| formula | system | theory | remark | mean energy of the second-lowest majority-spin Ti d level in the conduction band (above the valence band edge) [eV] | bottom of the second-lowest majority-spin Ti d level in the conduction band (above the valence band edge) [eV] | top of the second-lowest majority-spin Ti d level in the conduction band (above the valence band edge) [eV] | filling of the second-lowest majority-spin Ti d level in the conduction band [%] | share on Ti of the second-lowest majority-spin Ti d level in the conduction band [%] |
|---|---|---|---|---|---|---|---|---|
| titanium-doped Zn2SnO4 (P4122) with Ti substituting on 3.12% of Zn sites (7.7×10²⁰ cm⁻³) | ordered array of neutral impurities, 6 nearest-neighbor O, pure host's r2SCAN lattice, spin-orbit coupling neglected | TASK on r2SCAN geometries | not checked against measurements | 4.13 | 4.06 | 4.20 | 0.0 | 82 |